Formula & Symmetry & Theory & Remark & Alloy formation enthalpy from the I4/mmm parent compounds Nb3Ag2 and Nb3Hg2 [meV per atom] \\
\hline
HgAgNb3 & Fmm2 & optB88-vdW & doubtful: it includes the strain energy of another functional's geometry & -20.48 \\
Hg3AgNb6 & Amm2 & optB88-vdW & doubtful: it includes the strain energy of another functional's geometry & -11.03 \\